DFT results

gas-phase oxidative addition RhCp + Cl2 → RhCpCl2
functional: collision theory for hard spheres 5 Å across
remark: not checked against measurements; no saddle was found, and the real rate may be far lower; needs a change of spin, so may be far slower; may be far slower at low pressure
log10 k (upper bound, k in cm³ molecule⁻¹ s⁻¹, singlet path, high-pressure limit, 100 °C): -9.5
log10 k (upper bound, k in cm³ molecule⁻¹ s⁻¹, singlet path, high-pressure limit, 200 °C): -9.5
log10 k (upper bound, k in cm³ molecule⁻¹ s⁻¹, singlet path, high-pressure limit, 300 °C): -9.4
log10 k (upper bound, k in cm³ molecule⁻¹ s⁻¹, singlet path, high-pressure limit, 400 °C): -9.4

(111) face of bare silver, ordered monolayer of the sulfonic acid C12H26O3S (R-SO3H → RSO3* + ½ H2, R = dodecyl), surface density 3.47 molecules per nm², 1 in each cell
functional: r2SCAN+rVV10 on rev-vdW-DF2 geometries
remark: this kind of calculation missed its lab check; such changes were mostly too negative
work function change upon coating: 0.81 eV

diamond-cubic Ge [Fd-3m], Au on Ge's site, at the measured lattice, charge 0, spin 1/2, about Cs symmetry, nucleus: Au with 4 Ge at 2.42 to 2.48 Å, part of the defect, 2.48 Å from the atom with the most spin
functional: HSE06
remark: transition-metal guests' couplings missed their lab check; sensitive to the k-mesh; rough, as it's sensitive to the k-mesh; the orbital term is left out, and may be large
smallest-magnitude principal value of the ¹⁹⁷Au hyperfine tensor: -3.52 MHz
intermediate-magnitude principal value of the ¹⁹⁷Au hyperfine tensor: -35.8 MHz
¹⁹⁷Au principal hyperfine coupling constant of largest magnitude: -52.6 MHz
core-polarisation part of the ¹⁹⁷Au Fermi-contact coupling: -5.55 MHz

amorphous Al2O3 on amorphous InGaZn4O7, added Zn atom (bonded to 4 O at 1.89 to 2.24 Å; 0.2 Å into the amorphous InGaZn4O7 from the interface) at Zn on Al's site (charge -1; 0.2 Å into the amorphous InGaZn4O7 from the interface) in a stack
functional: r2SCAN ΔSCF on HSE06 geometries
remark: atoms' shifts narrowly missed their lab check; one small model of the interface
ΔE$_B$(Zn 2p) referenced to the average line position inside the a-InGaZn$_4$O$_7$ layer without the defect: -0.53 eV

volatilization of 2 formula units of crystalline CdBr$_2$ as one Cd$_2$Br$_4$ molecule, layered structure, space group R-3m, 1 formula unit per primitive cell
functional: rev-vdW-DF2
remark: this method missed its lab check on differences between like compounds; the volume may be wrong, to judge by measurements; this functional's sublimation energies depend on the pseudopotentials
sublimation energy at 0 K without ZPE: 229.1 kJ/mol
enthalpy change on sublimation at 298 K: 224.3 kJ/mol

rutile SnO2 [P42/mnm], Al on Sn's site next to Ga on Sn's site, in its lowest form at each charge
functional: HSE06
remark: the pair may not be bound; not checked against measurements
trap level E$_t$ − E$_v$ (1-/2-): 1.51 eV
dε(-1/-2)/dP, referenced to the VBM: 1 meV/GPa
shift per unit pressure of the (-1/-2) trap depth measured from the conduction band edge, E$_C$ − E$_T$: 54 meV/GPa

one Fe adatom at the A step of Rh(111), the step with a square microfacet
functional: transition-state theory on r2SCAN+rVV10 with PBEsol's prefactor
remark: this method missed its lab check on barriers; the slab's magnetism may be an artefact
ledge-diffusion hop rate per path along the step bottom at 25 °C: 7900 s⁻¹
ledge-diffusion hop rate per path along the step bottom at 100 °C: 480000 s⁻¹
ledge-diffusion hop rate per path along the step bottom at 250 °C: 5.1e+07 s⁻¹
ledge-diffusion hop rate per path along the step bottom at 400 °C: 6.8e+08 s⁻¹

amorphous InGaZnO4 (cooled at 270 K/ps), In atom (bonded to 5 O; 3.35 Å from the defect) (the lower in coupling of 2 such) at an O vacancy with one H 4.6 Å away (charge +1; as H on metal; the missing O was bonded to 1 In and 3 Zn; the metals nearest to the vacant site are Zn at 1.9 Å, Zn at 2.3 Å, In at 2.6 Å, Zn at 2.9 Å and Ga at 3.2 Å)
functional: HSE06 on r2SCAN geometries
remark: such values missed their lab check, which had only other elements; a learned potential made the glass; includes a lasting rearrangement of the glass
¹¹⁵In nuclear quadrupole coupling constant (C_Q): -165 MHz

NbN [P-6m2], diffusion of interstitial Ni
functional: r2SCAN
remark: not checked against measurements
barrier to migration parallel to the (001) plane: 4.03 eV
upper limit on the migration energy for diffusion in all three dimensions: 4.04 eV
formation energy of the highest transition state for Ni migration, referenced to bulk Ni: 9.92 eV

monoclinic HfO2 [P21/c], vacancy of Hf next to a vacancy of O, on the O site with 3 Hf neighbours at a mean 2.08 Å, net spin 1 μB at charge -1 and 0 μB at charge -2
functional: HSE06
remark: one charge is never the lowest (negative U); the carrier changes its orbital on the way; such barriers missed their lab check, and real ones can be far lower
classical electron-capture energy barrier from the crossing of the configuration-coordinate curves, initial charge -1: 1.17 eV
electron capture barrier from Marcus theory (initial charge state -1): 1.32 eV

Mo [Im-3m], Si-N pair (Si on Mo's site and interstitial N), 108-site supercell, 2.72 Å apart, sharing no host neighbours, N beside 5 Mo
functional: r2SCAN
relaxation volume change ΔV$_{rel}$ on pairing: 1.6 Å³
max. displacement of a matrix atom: 0.33 Å
Si Bader charge: -0.44 e
minimum Si-Mo distance: 2.60 Å
distance of the silicon atom from its nominal lattice position: 0.24 Å
N Bader charge: -1.45 e

indium atom replacing selenium in a free-standing 1T-PtSe$_2$ monolayer
functional: r2SCAN+rVV10
stable charge state at midgap Fermi level: 0.00 e

GaN (0001) face bearing NH$_3$ on one in four first-layer Ga atoms and NH$_2$ on all the others, once it has adsorbed 7.6 HCl/nm², lateral cell area of 1.05 nm²
functional: r2SCAN+rVV10
remark: a rebuilt layer, which a real surface needn't reach; the polar slab has an unscreened field
number of broken back bonds per cell: 9

rearranged form of fluorinated rutile TiO2(110), with terminal F and bridging F, recoil ejection of F from the surface, momentum imparted along the outward normal to the topmost atom, F, held to the surface by 1 F-Ti bond, 1.15 nm² surface cell at 0 K
functional: PBEsol on r2SCAN geometries
remark: not checked against measurements
vertical dissociation energy for removing a neutral fluorine atom at fixed geometry: 6.09 eV

interstitial oxygen in amorphous indium gallium oxide (In:Ga = 2:1), site hosting a peroxide anion at net defect charge 0, cation–O distances 2.07 Å (Ga), 2.31 and 2.55 Å (both In) for one atom, 2.14 and 2.19 Å (both In) for the other
functional: r2SCAN
remark: a learned potential made the glass; not checked against measurements, and a related check on crystals missed; a single hole may be bound too weakly; one site in one model
effective two-electron correlation energy (U_eff): -0.34 eV

fluorinated alpha-Al$_2$O$_3$(0001), 10.2 F/nm², reaction Al(NMe3)* + 3 F* → Al vacancy + AlF3(NMe3)(g) at a top Al atom (originally bonded to 3 F and 3 O), 1.37 nm² cell of a rebuilt version of the surface
functional: rev-vdW-DF2//r2SCAN+rVV10
remark: not checked against measurements; a state may be metastable; the surface has many rebuilt forms, and lower ones may exist
etch product desorption energy: 3.80 eV